Computed values

Au6CuV (No. 47), neutral gold vacancy (Vac_Au) (site 2 of 4), cell size N_atoms = 32 by N12 -> D(E) averaged from about 0.4 eV below to about 0.4 eV above E_F 0.717 states/eV per atom, total magnetization of the cell 0.000 Bohr magnetons, largest on-site spin moment 2.349 Bohr magnetons
KLi2RbSe2 (No. 99), neutral potassium vacancy (V_K), supercell size: 48 atoms, reference: pure elements by r²SCAN -> defect formation energy 2.87 eV
AgCrFO3 (No. 12), ultrathin sheet, 2L by LDA -> calculated band gap 1.87 eV
O8SiSn6 (No. 216), bismuth substituting for silicon (Bi_Si), 1/4 substitution by LDA (remark: doubtful: the cell's symmetry or starting geometry may have kept it from a lower structure) -> calculated maximum gap around the Fermi energy 1.582 eV
AsGe3LaRh6 (No. 187), lead substituting for germanium (Pb_Ge), 1/9 substitution by HSE06 -> D(E) averaged from about 0.4 eV below to about 0.4 eV above E_F 0.263 states/eV per atom
Li2O4PdZn (No. 10) by QSGW -> calculated band gap 2.92 eV
AlBiTe3 (No. 11), (010) face, 16.6 Å slab by PBEsol -> conduction band minimum below the vacuum level 4.20 eV
La2Rh3CuGa4 (P-4m2), In substituting for Ga (site 2 of 3), 1 in 16 by PBEsol -> energy of substitution 0.59 eV